DFT results

- Ti4WAu3 in P4/mmm: DFT-r2SCAN minimum titanium–tungsten bond distance d_min 2.69 Å, minimum titanium–gold bond distance d_min 2.80 Å
- VMnB3 in Cmcm: DFT-r2SCAN shortest B–B distance 1.72 Å, minimum manganese–boron bond distance d_min 2.13 Å, minimum vanadium–boron bond distance d_min 2.28 Å
- Ni12Ge3Sb in P4/mmm: DFT-r2SCAN minimum nickel–germanium bond distance d_min 2.48 Å, shortest Ni–Ni distance 2.49 Å, minimum nickel–antimony bond distance d_min 2.53 Å
- Fe2SbAs3 in Pm: DFT-r2SCAN minimum iron–arsenic bond distance d_min 2.31 Å, minimum iron–antimony bond distance d_min 2.50 Å
- Nb2Co2Zn in P4/mbm: DFT-r2SCAN minimum niobium–cobalt bond distance d_min 2.46 Å, minimum cobalt–zinc bond distance d_min 2.71 Å
- NdAgAs2 in Pnma: DFT-r2SCAN shortest As–As distance 2.58 Å, minimum silver–arsenic bond distance d_min 2.76 Å, minimum neodymium–arsenic bond distance d_min 3.03 Å
- TaW3 in R-3m: DFT-r2SCAN minimum tantalum–tungsten bond distance d_min 2.77 Å, shortest W–W distance 2.77 Å
- NiAgAl2 in P4/mmm: DFT-r2SCAN minimum nickel–aluminum bond distance d_min 2.48 Å, minimum silver–aluminum bond distance d_min 2.81 Å
- Ni5Pt2Cu in I4/mmm: DFT-r2SCAN minimum nickel–copper bond distance d_min 2.46 Å, shortest Ni–Ni distance 2.46 Å, minimum nickel–platinum bond distance d_min 2.61 Å
- Ni8Au in I4/mmm: DFT-r2SCAN shortest Ni–Ni distance 2.39 Å, minimum nickel–gold bond distance d_min 2.58 Å
- SrAl2As2 in P2/m: DFT-r2SCAN minimum aluminum–arsenic bond distance d_min 2.51 Å, minimum strontium–arsenic bond distance d_min 3.06 Å
- Co8In in I4/mmm: DFT-r2SCAN shortest Co–Co distance 2.36 Å, minimum cobalt–indium bond distance d_min 2.65 Å
- YPd3In2 in P-3m1: DFT-r2SCAN minimum palladium–indium bond distance d_min 2.71 Å, minimum yttrium–palladium bond distance d_min 2.91 Å
- C14H11ClN2OS in P-1: r2SCAN+rVV10 minimum carbon–chlorine bond distance d_min 1.74 Å
- YZn in Cmcm: DFT-r2SCAN shortest Zn–Zn distance 2.69 Å, minimum yttrium–zinc bond distance d_min 3.04 Å
- TlBiIn2Br6 in P21/c: r2SCAN+rVV10 minimum bismuth–bromine bond distance d_min 2.86 Å, minimum indium–bromine bond distance d_min 3.13 Å, minimum thallium–bromine bond distance d_min 3.24 Å
- Mg6Ga5 in C2/m: DFT-r2SCAN shortest Ga–Ga distance 2.60 Å, minimum magnesium–gallium bond distance d_min 2.78 Å
- FeNiCu2 in Pmm2: DFT-r2SCAN minimum iron–nickel bond distance d_min 2.48 Å, shortest Cu–Cu distance 2.50 Å
- La8PTe4S3 in R-3m: r2SCAN+rVV10 minimum lanthanum–phosphorus bond distance d_min 2.93 Å, minimum lanthanum–sulfur bond distance d_min 2.94 Å, minimum lanthanum–tellurium bond distance d_min 3.26 Å
- brandtite Ca2Mn(AsO4)2·2H2O: r2SCAN+U minimum hydrogen–oxygen bond distance d_min 0.99 Å, minimum arsenic–oxygen bond distance d_min 1.67 Å, minimum manganese–oxygen bond distance d_min 2.14 Å, minimum calcium–oxygen bond distance d_min 2.37 Å
- Mn4AuZnN2 in Amm2: DFT-r2SCAN minimum manganese–nitrogen bond distance d_min 1.99 Å, minimum manganese–zinc bond distance d_min 2.72 Å, minimum manganese–gold bond distance d_min 2.79 Å
- Rb2Pu3O8(TeO3)2 in P-1: r2SCAN+U minimum plutonium–oxygen bond distance d_min 1.77 Å, minimum tellurium–oxygen bond distance d_min 1.86 Å, minimum rubidium–oxygen bond distance d_min 2.88 Å
- Tl3In3SnBr8 in R-3m: r2SCAN+rVV10 minimum tin–bromine bond distance d_min 3.01 Å, minimum indium–bromine bond distance d_min 3.27 Å, minimum thallium–bromine bond distance d_min 3.29 Å
- ZrS3 in Cmcm: r2SCAN+rVV10 shortest S–S distance 2.07 Å, minimum zirconium–sulfur bond distance d_min 2.61 Å